Simulation summary

[r2SCAN meta-GGA] CoNiCu3, (11-20) slab, about 7 Å thick, with Pt for the outermost Co: density of states within about 0.2 eV of the Fermi level = 0.571 states/eV per atom, spin polarisation near the Fermi level = -33.70 %, largest spin moment on one atom = 1.931 μB
[HSE06 hybrid DFT] B1 CdO, Na_Cd defect, 3.7% Na: density of states within about 0.4 eV of the Fermi level = 0.374 states/eV per atom
[DFT-LDA] hexagonal TiIrGe in P-6m2, Sb_Ge defect, 1 in 12: density of states within about 0.4 eV of the Fermi level = 0.643 states/eV per atom
[DFT (PBEsol)] rhombohedral Ga4Al2PAs5 in R3, Ga_P^0 defect, 48-atom cell (remark: doubtful: the moment doesn't fit the electron count, so bands are partly filled on this k-mesh): net spin moment of the cell = 0.553 μB, largest spin moment on one atom = 0.056 μB